DFT results

r2SCAN+rVV10 gives L12 TiPt₃ a N(E) within ~0.4 eV of EF of 0.668 states/eV per atom.
HSE06 gives a (100)-oriented Np₂Ni₂In surface (P4/mbm) (10.5 Å film) (remark: not the ground state) a magnetic moment of 1.64 μB/atom.
HSE06 predicts that a Ru_Sn center in copper zinc tin sulfide (I4̄2m) (1 in 4) has a theoretical maximum bandgap in the neighbourhood of the Fermi energy of 1.104 eV and a theoretical ε(lowest unoccupied) − ε(highest occupied) of 1.104 eV.
r2SCAN predicts that Zr5Ru4Ni (P4/mmm) has an E_f of -0.64 eV/atom.
r2SCAN+D3(BJ)-ATM predicts that the (10-11) surface of Ce2N2Se (P-3m1) (12.1 Å film) has an E_vac − E_VBM of 2.78 eV.
PBEsol gives a (010)-oriented sodium nickelate surface (P2₁/c) (4.5 Å film) a surface formation energy of 1.08 J/m2.
HSE06 predicts that a neutral Cu_Pt center in Pt₂NiCu₅ (Pbam) (32-atom cell) has a N(E) within ~0.4 eV of EF of 0.363 states/eV per atom.
PET-OMat-S (machine-learned potential) gives Hf₃NbAg₄Ge₈ (I4mm) a volume of 17.9 Å^3/atom.
LDA predicts that a (100)-oriented CsTl₄I₅ surface (Immm) (9.9 Å film) has an electron affinity of 2.58 eV.
SevenNet-l3i5+D3(BJ) (machine-learned potential) predicts that rock-salt BaO (Fm-3m) has a volume of 21.6 Å^3/atom.
rVV10 predicts that SnWMoS₆ (Cm) has a volume of 20.5 Å^3/atom.
HSE06 predicts that Pd₃Cu₂ (C2/m) has a volume of 13.9 Å^3/atom.
HSE06 predicts that a neutral Ni_W center in WRhPtNi (I4̄m2) (32-atom cell, from the pure elements) (remark: doubtful: it includes the strain energy of another functional's geometry) has a formation enthalpy of 1.36 eV.
r2SCAN gives Ta₅Nb₂MoC₈ (C2/m) a cell parameter a of 10.90 Å, a b-axis length of 6.304 Å and a cell length c of 6.301 Å.
HSE06 predicts that Ta₂NbCN₂ (Cm) has a N(E) within ~0.4 eV of EF of 0.350 states/eV per atom.
r2SCAN gives a neutral Liᵢ center in Y₆ScGaN₈ (P2/m) (32-atom cell, from the pure elements) (remark: doubtful: a reported test of magnetic order or of stability may not show what is said of it) a formation enthalpy of 0.53 eV.
HISS predicts that Hf substituting for U in UReB3 (P63/mmc) (1 in 6) has a N(E) within ~0.4 eV of EF of 0.149 states/eV per atom.
HSE06 predicts that a neutral Vac_Ca center in CaNbPd₆ (P4/mmm) (32-atom cell) (remark: doubtful) has a N(E) within ~0.4 eV of EF of 0.305 states/eV per atom.
r2SCAN gives W3ReS4Se4 (Pmm2) a N(E) within ~0.4 eV of EF of 0.186 states/eV per atom, a DOS spin polarization near EF of 11.10 % and a maximum local spin moment of 0.354 μB.
optB88-vdW gives dinickel silicide (I4/mmm) a N(E) within ~0.4 eV of EF of 0.555 states/eV per atom.
r2SCAN+rVV10 predicts that LuNiAl₂ (Cmcm) has an E_f of -0.69 eV/atom.
r2SCAN gives a neutral P vacancy in BaPdP (P213) (24-atom cell) an average outward breathing displacement of the defect's nearest neighbours of 0.334 Å and a max. displacement of host atoms of 0.337 Å.
LDA predicts that P substituting for S in CdHgC4N4S4 (I-4) (12.5% P) has a total spin moment ms of the cell of 1 μB and a maximum local spin moment of 0.320 μB.
r2SCAN predicts that a neutral Vac_Hg center (site 1 of 4) in CdHg₂Te₃ (P3m1) (36-atom cell) has a theoretical ε(lowest unoccupied) − ε(highest occupied) of 0.000 eV.